Computed values

We ran DFT (r2SCAN) on Sr2Cu3Ge [Fmmm] and found that its (ρλ)_max (worst transport axis) is 140 ×10⁻¹⁶ Ω m².
We ran r²SCAN+rVV10 shifted to the HSE06 gap on KAgCdSe2 (potassium silver cadmium selenide) [Cmme] and found that its RI (long-wavelength limit) is 2.37, its clamped-ion dielectric permittivity ε(∞) is 5.63, its refractive index at 589 nm is 2.55, its long-wavelength Δn is 0.134, its birefringence (λ = 589 nm) is 0.213 and its photon energy at which the direct absorption coefficient reaches 1 μm⁻¹ is 2.85 eV.
We ran r²SCAN+rVV10 shifted to the HSE06 gap on Ba2AtBrF2 [P4mm] and found that its RI (long-wavelength limit) is 1.88, its clamped-ion dielectric permittivity ε(∞) is 3.52, its refractive index at 589 nm is 1.92, its long-wavelength Δn is 0.023, its birefringence (λ = 589 nm) is 0.025 and its Abbe's number is 31.
We ran r²SCAN+rVV10 on SrLaAuTeSe2 [Cmcm] and found that its Au–Se nearest-neighbor distance is 2.63 Å, its Au–Te nearest-neighbor distance is 2.79 Å, its La–Se nearest-neighbor distance is 3.03 Å and its Sr–Se nearest-neighbor distance is 3.19 Å.
When CuAl5Se8 (copper aluminum selenide) [P-42m] is calculated with DFT (r2SCAN), the principal EFG component Vzz at the Cu site is -1.80 ×10²¹ V/m², the Cu-site field-gradient asymmetry parameter is 0.00, the unsigned quadrupole coupling constant (QCC) of Cu is 9.59 MHz and the highest nuclear quadrupole resonance frequency of copper is 4.79 MHz.
We ran r²SCAN+U on Rb2UCl4F2 [C2/m] and found that its U local moment is 1.59 μB and its F local moment is -0.03 μB.
We ran DFT (r2SCAN) on Au2InSb [Pm] and found that its C44 is 17.4 GPa, its C55 is 16.7 GPa, its C66 is 43.8 GPa, its C15 is -7.5 GPa, its C25 is -3.3 GPa and its C35 is -12.7 GPa.
When SrSn(PO4)2 [P-3] is calculated with DFT (r2SCAN), the effective mass of electrons is 0.64 m_e.
When intermetallic Mo3Cr3Ga2 [R32] is calculated with DFT (r2SCAN), the shear modulus G is 112 GPa, the E-modulus is 274 GPa, the Poisson's ratio ν is 0.22, the D_calc is 8.75 g/cm³, the bulk modulus under hydrostatic loading is 164 GPa and the elastic anisotropy (universal index) is 0.12.
When Ca2AuSi3 (calcium gold silicide) [Fmmm] is calculated with DFT (r2SCAN), the Bader volume averaged over Ca sites is 14.0 Å^3, the Bader volume averaged over Au sites is 30.1 Å^3 and the Bader volume averaged over Si sites is 23.1 Å^3.
When KScSn2Cl8 (potassium scandium tin chloride) [P-1] is calculated with r²SCAN+rVV10, the energy above the convex hull is 32 meV atom⁻¹, the atomization energy per atom is 3.69 eV/atom, the D_calc is 3.11 g/cm³ and the E_form (SOC) is -1.809 eV/atom.
We ran DFT (r2SCAN) on intermetallic V2NiGa [Immm] and found that its Ni–Ga nearest-neighbor distance is 2.51 Å and its shortest V–V distance is 2.51 Å.
When Ba6ZnGa2 [Immm] is calculated with DFT (r2SCAN), the number of interstitial electrons per formula unit is 0.18.
When FrLiI2 (francium lithium iodide) [P4/nmm] is calculated with r²SCAN+rVV10, the Bader volume averaged over Fr sites is 45.7 Å^3, the Bader volume averaged over Li sites is 4.2 Å^3 and the Bader volume averaged over I sites is 56.4 Å^3.
We ran r²SCAN+U+rVV10 shifted to the HSE06 gap on CsGeVI6 [C2] and found that its RI (long-wavelength limit) is 2.44, its clamped-ion dielectric permittivity ε(∞) is 5.97, its refractive index at 589 nm is 2.36, its long-wavelength Δn is 0.436, its birefringence (λ = 589 nm) is 0.061 and its photon energy at which the direct absorption coefficient reaches 1 μm⁻¹ is 0.66 eV.
When intermetallic Sr2CuGa3Sn4 [P-4m2] is calculated with DFT (r2SCAN), the E_form is -0.3 eV/atom.
We ran DFT (r2SCAN) on MgZr2Pt2 [P4/mbm] and found that its principal EFG component Vzz at the Mg site is 1.17 ×10²¹ V/m², its Mg-site field-gradient asymmetry parameter is 0.00, its unsigned quadrupole coupling constant (QCC) of Mg is 5.62 MHz, its highest nuclear quadrupole resonance frequency of magnesium is 1.69 MHz, its principal EFG component Vzz at the Zr site is 5.92 ×10²¹ V/m² and its Zr-site field-gradient asymmetry parameter is 0.86.
When SrCu6Si2 [P4/mmm] is calculated with DFT (r2SCAN), the Bader volume averaged over Sr sites is 17.0 Å^3, the Bader volume averaged over Cu sites is 13.1 Å^3 and the Bader volume averaged over Si sites is 18.4 Å^3.
When Y2Ni2Al [Immm] is calculated with DFT (r2SCAN), the N(EF) is 0.58 per eV per atom.
When LaIr2Si2 (lanthanum iridium silicide) [I4/mmm] is calculated with DFT (r2SCAN), the plasma frequency is 4.10 eV, the Fermi velocity vF (rms) is 6.20 ×10⁵ m/s, the resistivity–mean free path product (ρλ) is 18.8 ×10⁻¹⁶ Ω m², the lowest plasma frequency ωp is 3.32 eV, the maximum plasma frequency is 5.32 eV and the product of resistivity and electron mean free path along the most favourable axis is 11.6 ×10⁻¹⁶ Ω m².
When Rb(O2)3 [C2/c] is calculated with DFT (r2SCAN), the 4p-projected electron count per Rb site in the occupied bands is 6.0, the mean energy of the filled rubidium 4p states measured from the valence band edge is -11.06 eV, the 2p-projected electron count per O site in the occupied bands is 3.9 and the mean energy of the filled oxygen 2p states measured from the valence band edge is -6.00 eV.
When calcium iron hydride (Ca2FeH6) [Fm-3m] is calculated with DFT (r2SCAN), the energy above the convex hull is 0.0 meV atom⁻¹, the atomization energy per atom is 3.14 eV/atom and the D_calc is 2.77 g/cm³.
When Tl2CeAg2Te4 (thallium cerium silver telluride) [C2/m] is calculated with r²SCAN+rVV10, the electron effective mass along b is 12 m_e.
We ran DFT (r2SCAN) on CeZr7O16 (cerium zirconium oxide) [P1] and found that its Bader volume averaged over Ce sites is 14.7 Å^3, its Bader volume averaged over Zr sites is 10.1 Å^3 and its Bader volume averaged over O sites is 12.9 Å^3.
When Sr2CaSnTe4 (strontium calcium tin telluride) [P2/m] is calculated with r²SCAN+rVV10, the electron effective mass along b is 0.34 m_e, the electron effective mass me* at 3° to [101] is 0.35 m_e and the electron effective mass me* at 3° to [10−1] is 0.57 m_e.
When CaB8O11(OH)4 [P21] is calculated with r²SCAN + SOC, the magnitude of the valence-band spin splitting is 0.00 meV and the magnitude of the conduction-band spin splitting is 0.00 meV.
We ran DFT (r2SCAN) on intermetallic Y3RhIr2Sn3 [P-62m] and found that its shear modulus G is 51.6 GPa, its E-modulus is 136 GPa, its Poisson's ratio ν is 0.32, its D_calc is 9.77 g/cm³, its bulk modulus under hydrostatic loading is 124 GPa and its elastic anisotropy (universal index) is 0.69.
When CaY [R-3m] is calculated with DFT (r2SCAN), the ħω_p (intraband, unscreened) is 2.42 eV, the smallest principal Drude plasma energy ħω_p is 2.16 eV, the lowest-energy plasmon is 10.28 eV, the plasmonic figure of merit −ε′/ε″ at 633 nm is 0.60, the absorptance averaged over the solar spectrum in the opaque limit is 41 % and the visible transmittance T_vis at a film thickness of 10 nm is 38 %.
When intermetallic Y2RuAu [P4/mmm] is calculated with DFT (r2SCAN), the Y–Au nearest-neighbor distance is 3.02 Å and the Y–Ru nearest-neighbor distance is 3.02 Å.
We ran r²SCAN+rVV10 on CsGeH [P21/m] and found that its mean Bader effective charge QB of Cs is 0.72 e, its mean Bader effective charge QB of Ge is -0.24 e and its mean Bader effective charge QB of H is -0.48 e.
We ran r²SCAN+rVV10 on Cs2CdZnCl6 [Fm-3m] and found that its Bader volume averaged over Cs sites is 34.5 Å^3, its Bader volume averaged over Cd sites is 15.5 Å^3, its Bader volume averaged over Zn sites is 10.4 Å^3 and its Bader volume averaged over Cl sites is 28.2 Å^3.
When Mg2FeO2(BO3) [Pbam] is calculated with r²SCAN+U, the E_form is -2.6 eV/atom.